DFT results

| Crystal | Symmetry | Case | Method | Remark | Result |
|---|---|---|---|---|---|
| MnFe5Cd4 | P4/mmm | - | HSE12 | - | DOS within ~0.2 eV of EF 0.268 states/eV per atom; spin polarisation of the electronic states near the Fermi level -20.82 %; largest local spin magnetic moment μ_spin 3.591 μ_B |
| ZrNb3CrN5 | Imm2 | - | TM | - | DOS within ~0.2 eV of EF 0.419 states/eV per atom; spin polarisation of the electronic states near the Fermi level 0.53 %; largest local spin magnetic moment μ_spin 2.228 μ_B |
| BaIrGeO6 | P312 | - | DFT-LDA | - | DOS within ~0.2 eV of EF 0.889 states/eV per atom; largest local spin magnetic moment μ_spin 0.001 μ_B |
| Sc5Ag4In | P4/mmm | +2.25% biaxial strain in the (001) plane | r2SCAN meta-GGA | - | DOS within ~0.2 eV of EF 0.754 states/eV per atom; strain-induced change in total energy 5.715 meV atom⁻¹; avg. in-plane stress (+ = tension) 2.080 GPa |
| CrMnAl | I4mm | - | r2SCAN meta-GGA | - | DOS within ~0.2 eV of EF 0.507 states/eV per atom; ⟨vF⟩ 3.347 10⁵ m/s; Voigt–Reuss–Hill shear modulus 143.4 GPa; aggregate Young's modulus Y (VRH) 352.5 GPa; elastic constant C11 415.0 GPa; elastic constant C12 104.7 GPa |
| Si2CSn | Pmm2 | - | DFT (PBEsol) | doubtful: the average over energy may be far from the value at the Fermi level itself, and can even change the other way | DOS within ~0.2 eV of EF 0.417 states/eV per atom |
| Al3PAs2 | Immm | - | WC | - | DOS within ~0.2 eV of EF 0.371 states/eV per atom |
| TaTiN | P4/nmm | - | DFT-LDA | - | DOS within ~0.2 eV of EF 0.938 states/eV per atom |
| Sr2Ni6Sn | C2/m | - | HSE03 | - | DOS within ~0.2 eV of EF 0.349 states/eV per atom |
| Fe3Ge | Pm-3m | - | DFT (PBEsol) | - | DOS within ~0.2 eV of EF 0.771 states/eV per atom; ⟨vF⟩ 2.393 10⁵ m/s; spin polarisation of the electronic states near the Fermi level -65.52 %; Voigt–Reuss–Hill shear modulus 73.28 GPa; aggregate Young's modulus Y (VRH) 197.1 GPa; elastic constant C11 259.7 GPa |
| Nb2Ru7Co | P3m1 | - | r2SCAN meta-GGA | - | DOS within ~0.2 eV of EF 0.864 states/eV per atom; spin polarisation of the electronic states near the Fermi level -6.02 %; largest local spin magnetic moment μ_spin 1.592 μ_B |
| Ti3Co3Al2 | R32 | on the lattice of Mo3Co3Al2 | N12 | - | DOS within ~0.2 eV of EF 1.001 states/eV per atom |
| Mn2Al3Ga3 | C222 | - | r2SCAN meta-GGA | - | DOS within ~0.2 eV of EF 0.315 states/eV per atom; spin polarisation of the electronic states near the Fermi level 48.98 %; largest local spin magnetic moment μ_spin 2.320 μ_B |
| CuAl2-type Mo2B | - | +1% uniaxial strain along [001] | DFT (PBEsol) | - | DOS within ~0.2 eV of EF 0.683 states/eV per atom; strain-induced change in total energy 1.319 meV atom⁻¹; axial stress under uniaxial loading (tensile positive) 3.516 GPa |
| CoCu | Pm-3m | - | SCAN | - | DOS within ~0.2 eV of EF 0.841 states/eV per atom; ⟨vF⟩ 3.785 10⁵ m/s; spin polarisation of the electronic states near the Fermi level -65.31 %; largest local spin magnetic moment μ_spin 1.814 μ_B |
| VPd3 | Pm-3m | +3% uniaxial strain along [001] | DFT-LDA | - | DOS within ~0.2 eV of EF 1.216 states/eV per atom; spin polarisation of the electronic states near the Fermi level 88.94 %; largest local spin magnetic moment μ_spin 1.239 μ_B |